r2SCAN+rVV10 predicts that CH3Cl-adsorbed α-cristobalite SiO2 (101) surface, 4.9 single silanol groups/nm² (coverage 0.61 per nm², intact) (remark: this method missed its lab check) has an E_slab+ads − E_slab − E_ads,free of -0.41 eV.
RPBE-D3//r2SCAN+rVV10 predicts that Hf(MeCp)2Me(OMe) adsorbed on Si(100)-(2×1), with one H on each dimer atom (coverage 0.42 per nm², intact) (remark: not checked against measurements) has an E_slab+ads − E_slab − E_ads,free of -0.58 eV.